DFT results

formula	symmetry	functional	theoretical smallest direct band-gap energy Eg,dir [eV]
trigonal Ge4 Pb1 Se5	No. 156	hybrid DFT (HSE06)	1.04
cubic Na3 Sb1 Te4	No. 217	hybrid DFT (HSE06)	0.41
orthorhombic bismuth chloride (BiCl3)	No. 62	hybrid DFT (HSE06)	4.53
tetragonal Ca1 Li1 N4 P1 Si1	No. 82	hybrid DFT (HSE06)	6.30